crystal, space group, method, volume per atom [Å3/atom]
ordered Sr0.5Ca0.5TeO3, P21/m, r2SCAN meta-GGA, 16.2